{"compound": "ordered Sn0.5Ge0.5", "space_group": "C2/m, no. 12", "method": "r2SCAN", "ΔH_f [eV/atom]": 0.04}